Compound, Space group, Functional, Mean electron mass [m_e]
KBaF3, Pm-3m, PBEsol+D3(BJ), 0.46